With r2SCAN+rVV10, we obtain for a surface Si atom (bonded to 4 O; 2.9 Å below the surface's top heavy atom; one of 4 alike) of α-cristobalite SiO2(101) with 4.9 F per nm² a shortest bond length Si-O of 1.61 Å and a longest bond length Si-O of 1.62 Å.